First-principles data

When ordered Sc<sub>0.5</sub>Al<sub>0.5</sub>N [No. 160] is calculated with DFT (LDA) (remark: doubtful: it includes the strain energy of another functional's geometry), the E<sub>form</sub> is -1.77 eV/atom.